DFT results

Compound  Symmetry  Case  Functional  Result
Bi3Mn2SbSeS7  Cm  (0 0 1) surface  r²SCAN+rVV10  surface energy 0.28 J/m2
tetragonal bismuth(III) oxychloride  -  -  r²SCAN+D4  shear modulus 33 GPa; Young's modulus 82 GPa